DFT results

When the (10-14) surface of Ti4N3 [R-3m] is calculated with r2SCAN, the surface energy is 2.20 J/m².
When a Hf3BeB5(30-32) slab [P-62m] is calculated with PBEsol, the surface energy is 3.51 J/m².
When SiC (hexagonal, P63mc) is measured, the mean surface energy is 3 J/m². We ran r2SCAN on a silicon carbide(100) slab [Pnma] and found that its surface energy is 2.30 J/m².
We ran r2SCAN on a Lu2Sc2Te3Se2S2(01-2) slab [P-1] and found that its surface energy is 0.31 J/m².
When a dizirconium carbide(100) slab [P4_2/mnm] is calculated with r2SCAN, the surface energy is 1.93 J/m².
When a GaAlTeO6(201) slab [P4_2nm] is calculated with r2SCAN, the surface energy is 1.56 J/m².
We ran r2SCAN on a CuGaGeSiAsP3(20-1) slab [P1] and found that its surface energy is 0.94 J/m².
When a Mg2NiZnGeSi(100) slab [Pmm2] (without spin polarization) is calculated with r2SCAN, the surface energy is 1.05 J/m².
When a K3LiCuSiAs3(10-10) slab [P-6] is calculated with r2SCAN+rVV10, the surface energy is 0.49 J/m².
We ran r2SCAN on a Sc7Ti4N12(021) slab [P-1] and found that its surface energy is 1.35 J/m².
We ran r2SCAN on the (103) surface of Nb3W [Immm] and found that its surface energy is 2.78 J/m².
We ran r2SCAN on a ZnHf2Zr3Ta2O16(21-1) slab [P1] and found that its surface energy is 1.27 J/m².
When a KAl2GeAs(001) slab [P2/m] is calculated with r2SCAN+rVV10 (remark: may be polar), the surface energy is 0.90 J/m².
When a ZnSi2PN5(010) slab [Cm] is calculated with r2SCAN, the surface energy is 1.78 J/m².
We ran r2SCAN on the (201) surface of Cs4Al2O4(O2) [P2/m] and found that its surface energy is 0.45 J/m².
We ran r2SCAN on a BaAu2(11-22) slab [P6/mmm] and found that its surface energy is 0.56 J/m².